* (0001)-oriented wurtzite-type Al0.75Y0.25N between Zr(0001) electrodes at zero bias, 8 cation planes thick, ordered alloy with zigzag chains of the rarer cation, hcp Zr strained to fit the film, single domain, at the interface that the polarization points toward: r2SCAN+rVV10 (remark: not checked against measurements; an interface reacted) distance between the film's outermost cation plane and the first electrode plane 2.51 Å, first-layer buckling of the electrode 0.42 Å, total Bader charge in the interface-side half of the electrode slab 2.14 e/nm², mean Bader charge on the outermost nitrogen atoms of the film -2.29 e, greatest out-of-plane protrusion of the film's N atoms past its interfacial cation layer -0.03 Å
* shorted MIM structure with nickel-terminated NiAl(001) plates and a (001)-oriented P4mm PbZr0.5Ti0.5O3 insulator, 16 cation planes thick, ending in (Zr,Ti)O2 below and PbO above, ordered alloy, CsCl-type NiAl strained to fit the film, abrupt single-domain model, polarized away from the top interface, at the interface that the polarization points away from: r2SCAN+rVV10 (remark: not checked against measurements) distance between the film's outermost cation plane and the first electrode plane 2.38 Å, first-layer buckling of the electrode 0.24 Å, total Bader charge in the interface-side half of the electrode slab 1.74 e/nm², mean Bader charge on the outermost oxygen atoms of the film -1.20 e, greatest out-of-plane protrusion of the film's O atoms past its interfacial cation layer 0.49 Å
* shorted capacitor of tetragonal (P42/nmc) HfO2 (100) between RuAl(110) electrodes, 8 cation planes thick, clamped to the polar phase's lattice, pseudocubic indices, fourfold axis in the plane along the polar phase's long axis, CsCl-type RuAl strained to fit the film, abrupt single-domain model, at the narrower of its two interfaces: r2SCAN+rVV10 (remark: not checked against measurements; the film's middle turned polar; the film reconstructed here) distance between the film's outermost cation plane and the first electrode plane 2.54 Å, first-layer buckling of the electrode 0.48 Å, total Bader charge in the interface-side half of the electrode slab 2.65 e/nm², mean Bader charge on the outermost oxygen atoms of the film -1.42 e, greatest out-of-plane protrusion of the film's O atoms past its interfacial cation layer 1.25 Å